Calculated properties

We ran r2SCAN on a Σ13(320) CSL boundary in Mo containing a roomy-site monovacancy and decorated with S both in interstitial void 1 and in place of the tight-site Mo atom and found that its segregation energy per defect is -2.54 eV, its boundary energy is -0.0848 J/m², its excess volume is 1.08 Å and its specific resistance is 1.297 fΩ m².
We ran r2SCAN on the Cu Σ17(410) GB with S substituted for Cu at the loose site and found that its segregation energy per defect is -1.08 eV, its boundary energy is 0.323 J/m², its excess volume is 0.982 Å and its specific resistance is 0.7663 fΩ m².
When the Ru (11-21) GB with S at interstitial site 1 and at the large- and small-volume substitutional sites is calculated with PET-MAD (a learned potential), the segregation energy per defect is -1.14 eV, the boundary energy is -1.93 J/m² and the excess volume is 2.00 Å.
We ran r2SCAN on a Σ9(114) grain boundary in Mo with O for its tight atom and found that its segregation energy per defect is -2.06 eV, its boundary energy is 0.546 J/m², its excess volume is 0.610 Å and its specific resistance is 1.054 fΩ m².
When the O-doped Ru (11-21) GB (interstitial site 1) is calculated with PET-MAD (a learned potential), the segregation energy per defect is -0.647 eV, the boundary energy is 0.187 J/m² and the excess volume is 0.394 Å.
We ran PET-MAD (a learned potential) on a Σ13(510) grain boundary in Mo with C in hole 3 and C for its tight atom and found that its segregation energy per defect is -1.85 eV, its boundary energy is -0.654 J/m² and its excess volume is 0.494 Å.
We ran PET-MAD (a learned potential) on a (10-13) grain boundary in Ru with its roomy atom taken out, in a 2-fold cell and found that its segregation energy per defect is 0.364 eV, its boundary energy is 1.56 J/m² and its excess volume is 0.389 Å.
We ran r2SCAN on a Σ5(210) grain boundary in Cu with its roomy atom taken out, in a 2-fold cell and found that its segregation energy per defect is 0.136 eV, its boundary energy is 1.74 J/m², its excess volume is 0.700 Å and its specific resistance is 0.2963 fΩ m².
When a Σ = 11 (113) CSL boundary in copper with one O atom in each of voids 1 and 2 is calculated with PET-MAD (a learned potential), the segregation energy per defect is -0.699 eV, the boundary energy is -1.77 J/m² and the excess volume is 1.70 Å.
We ran PET-MAD (a learned potential, grain ang: 16, relaxed ang: 12) on the Cu Σ11(113) grain boundary with C at interstitial site 2 and C substituted at the loose site in a 4-fold supercell and found that its segregation energy per defect is -0.673 eV, its boundary energy is -0.164 J/m² and its excess volume is 0.442 Å.
We ran PET-MAD (a learned potential) on a (10-14) grain boundary in Ru with C in hole 1 and found that its segregation energy per defect is -1.26 eV and its excess volume is 0.354 Å.
When a (20-23) grain boundary in Ru with C in hole 3 and S for its roomy atom and its tight atom taken out is calculated with r2SCAN (on a learned potential's structure, mesh ang: 32), the segregation energy per defect is -1.59 eV and the boundary energy is 0.861 J/m².